First-principles data

r2SCAN+rVV10 with HSE06 band edges run on 1T-hafnium(IV) sulfide in P3̄m1, interstitial tungsten, at the chemical-potential limit giving the lowest formation energy, Δμ(W) = 0 eV (elemental reference) (remark: a lower state may be missing; not converged with the cell's size; the defect may not keep this charge in a larger cell; not checked against measurements) finished: formation energy in the +6 charge state with the Fermi level at the valence band maximum = -1.42 eV, formation energy in the +5 charge state with the Fermi level at the valence band maximum = -1.80 eV
DD-PBE0 on HSE06 geometries run on anatase TiO2 in I41/amd, Cu on Ti's site, charge -2, spin 1/2, about C2v symmetry, nucleus: Ti with 6 O at 1.83 to 2.02 Å, 2.99 Å from the atom with the most spin, mean of 4 alike finished: spin-up minus spin-down electron count in the atom's Voronoi cell = -0.001 electrons
r2SCAN+rVV10 run on palladium (111) surface (remark: the slab's magnetism may be an artefact) finished: electron work function = 5.29 eV
r2SCAN+rVV10 run on lone manganese atom on a free-standing one-layer 1T-HfS₂ membrane with one missing S atom in the top face, adsorbed from above (remark: the spin state depends on the k-mesh) finished: atomic moment of manganese by Hirshfeld analysis = 4.33 μB, total magnetic moment = 3 μB
optB88-vdW//rev-vdW-DF2 run on adsorbed SiF₃N(CH₃)₂ on Si-terminated CoSi₂(111) (remark: the same calculation in rev-vdW-DF2 missed its lab check) finished: Ead (negative = bound) = -0.62 eV, formation energy with respect to gaseous CH₄, NH₃, SiH₄, HF and H₂ = -3.41 eV
r2SCAN+rVV10 run on a 2-atom Ni cluster on Cu(111), lowest flat-lying form finished: minimum Ni–Ni distance within the cluster = 2.25 Å, min. distance to a surface copper atom = 2.35 Å, Q_Bader of the cluster = 0.07 e, total Hirshfeld spin moment of the cluster = 1.8 μB, cluster/support interaction energy with the isolated cluster kept at its adsorbed geometry (positive for attraction) = 4.75 eV
CCSD(T)//ωB97X-D3(BJ) run on dissociative electron capture by BiS yielding Bi⁻ + S in the gas phase (remark: not checked against measurements) finished: Eth (thermochemical, 0 K) = 2.13 eV
scalar-relativistic r2SCAN run on two-atom system of uncharged Al and Mo in free space, state: lowest found, energy reference: free atoms (remark: not checked against measurements) finished: interaction energy at a separation of 0.2 Å = 10087.4 eV, interaction energy at a separation of 0.25 Å = 6192.0 eV, interaction energy at a separation of 0.3 Å = 4037.0 eV, interaction energy at a separation of 0.35 Å = 2781.9 eV, interaction energy at a separation of 0.4 Å = 2002.8 eV, interaction energy at a separation of 0.45 Å = 1466.9 eV
r2SCAN-D4//PBE0-D3(BJ) run on gas-phase reaction Cu(NEtMe) → Cu(NHMe) + C2H4 (remark: not checked against measurements; the program warned about an electronic state) finished: ΔH‡_298K for a single step = 197.5 kJ/mol
scalar-relativistic CCSD(T) run on two-atom system of uncharged Tc and Sn in free space, state: lowest found, energy reference: free atoms (remark: not checked against measurements) finished: interaction energy at a separation of 1.8 Å = 6.846 eV, interaction energy at a separation of 2.2 Å = -1.252 eV, interaction energy at a separation of 2.4 Å = -2.022 eV
ωB97M-V//ωB97X-D3(BJ) run on gaseous BH2(NH2), name: aminoborane (remark: not checked against measurements) finished: adiabatic ionisation potential (AIP) = 10.43 eV
r2SCAN+rVV10 run on orthorhombic (Pca2_1) Hf₀.₅Zr₀.₅O₂(001) ferroelectric capacitor with Ta-terminated TaN(111) electrodes at zero bias, 8 cation planes thick, ordered alloy, rock-salt TaN strained to fit the film, abrupt single-domain model, polarization counted from cubic fluorite, at the interface that the polarization points toward (remark: not checked against measurements; an electrode reconstructed) finished: d(outermost film cations–first electrode plane) = 2.55 Å, Δz_buckling (first electrode layer) = 0.40 Å, electrode Bader charge (half nearest the interface) = 1.38 e/nm², average net Bader charge of the outermost O in the film = -1.32 e, furthest extent of the film's oxygen beyond its last cation layer towards the electrode = 1.01 Å
PBEsol ΔSCF on r2SCAN+rVV10 geometries run on hydroxylated β-Ga₂O₃(010) surface with 5.8 terminal and 5.8 bridging OH groups per nm², surface O atom (bonded to 2 Ga, and to Mo of the adsorbate; 1.9 Å below the adsorbate-free surface's top heavy atom) beside the adsorbed product of the step O-H* + MoO2Cl2 → O-MoO2Cl* + HCl, θ = 0.73 nm⁻² (remark: its lab check passed, but had no case like this; the product may have lower forms) finished: O 1s BE (vs. E_vac of the adsorbate-free surface, one-point calibration to experiment) = 536.32 eV, oxygen 1s core-electron binding energy shift (ΔCEBE) from the same level in the substrate = 0.55 eV
HSE06 on r2SCAN geometries run on InGaZnO₄ (R3m) containing 1.4×10²¹ cm⁻³ of Ti_Ga defects (11.1% of Ga sites), gallium and zinc occupying different crystal layers, neutral dopant superlattice, r2SCAN cell parameters of the undoped host, SOC excluded (remark: not checked against measurements) finished: theoretical band gap Eg of the undoped host = 2.995 eV
PBEsol run on polar orthorhombic (Pca21) HfO2 with Mg on 3.12% of the cation sites and compensating vacancies on 1.56% of the O sites, (001) film at +3% biaxial strain, one quasi-random Hf31MgO63 cell (remark: not checked against measurements) finished: a-axis length = 5.377 Å, cell parameter b = 5.166 Å, unit-cell edge c = 4.974 Å
r2SCAN+rVV10 run on H-containing amorphous SiOCN (11 at.% H, simulated as Si₄₀O₄₀N₁₈C₁₀H₁₄), reaction Si-N + NH3 → Si-NH2 + H-N of one molecule with one Si-N bond, at one 1.73 Å bond picked as typical, with the attacked Si bonded to 2 O, 1 N and 1 C, and the leaving N to 3 Si at angles of 116° and 118° to the bond, at the transition state (remark: the glass is a bond-switching model; the attacked bond doesn't fully break; a higher saddle may lie on the way) finished: imaginary vibrational frequency with the remaining glass atoms frozen = 531 1/cm, distance of the departing nitrogen atom from the attacked silicon atom = 1.92 Å, distance of the molecule's nitrogen atom from the attacked silicon atom = 1.94 Å, distance between the attacking molecule's nitrogen and the transferring hydrogen = 1.47 Å, interatomic distance between the departing N and the migrating H = 1.16 Å